{"formula": "orthorhombic In₃GaAs₄", "sg": "Amm2", "case": "+4.5% biaxial strain parallel to (001)", "xc": "PET-MAD-S 1.6 (machine-learned potential)", "strain-induced change in total energy [meV atom⁻¹]": 30.68, "average in-plane normal stress (+ tensile, − compressive) [GPa]": 3.748}
{"formula": "monoclinic Nb₂Mo₅", "sg": "C2/m", "case": "-3% biaxial strain parallel to (001)", "xc": "PET-OMAD-S (machine-learned potential)", "strain-induced change in total energy [meV atom⁻¹]": 35.48, "average in-plane normal stress (+ tensile, − compressive) [GPa]": -12.46}
{"formula": "Sr4Ga6O12S", "sg": "I-43m", "case": "+2.25% biaxial strain in the (001) plane, other dimensions held", "xc": "PET-OMat-S (machine-learned potential)", "strain-induced change in total energy [meV atom⁻¹]": 9.386, "average in-plane normal stress (+ tensile, − compressive) [GPa]": 3.366}
{"formula": "monoclinic Ru₄NiAl₅", "sg": "C2/m", "case": "+1.5% strain applied along the [010] axis", "xc": "PET-MAD-S 1.6 (machine-learned potential)", "strain-induced change in total energy [meV atom⁻¹]": 2.599, "σ (uniaxial, tension positive) [GPa]": 4.366}
{"formula": "tetragonal Pt₃AuZn₄", "sg": "P4/mmm", "case": "+1.5% uniaxial deformation along [100], cell otherwise fixed", "xc": "MACE-MPA-0 (machine-learned potential)", "strain-induced change in total energy [meV atom⁻¹]": 2.268, "σ (uniaxial, tension positive) [GPa]": 3.127}
{"formula": "tetragonal Hf₄CoP", "sg": "P4/mcc", "case": "-1.5% strain applied along the [001] axis", "xc": "r2SCAN", "remark": "doubtful", "strain-induced change in total energy [meV atom⁻¹]": 2.544}
{"formula": "monoclinic Sr₂MnWO₆", "sg": "P2₁/c", "case": "+2.4% biaxial strain parallel to (100)", "xc": "CHGNet 0.3.0 (machine-learned potential)", "remark": "not the ground state", "strain-induced change in total energy [meV atom⁻¹]": 7.234, "average in-plane normal stress (+ tensile, − compressive) [GPa]": 3.572}
{"formula": "tetragonal PtPd₂Cu₉", "sg": "P4/mmm", "case": "-3% strain applied along the [100] axis", "xc": "PET-OMat-S (machine-learned potential)", "strain-induced change in total energy [meV atom⁻¹]": 3.058, "σ (uniaxial, tension positive) [GPa]": -2.388}